r2SCAN meta-GGA gives the (201) face of BiMg2O2(PO4) in #63 a surface energy of 1.01 J/m².

r²SCAN+U predicts that the (10-14) face of 9R-BaMnO3 has a surface energy of 1.08 J/m².

HSE06 hybrid DFT gives Cd2SiO4 in #62 an energy of formation of -1.92 eV per atom.

r2SCAN meta-GGA predicts that Gd3ONSe2 in #12 (remark: the magnetic order is undecided) has a largest atomic moment of 6.86 μB, a magnetisation of 0.00 T and a lead of parallel spins over the best other order of -6 meV per magnetic atom.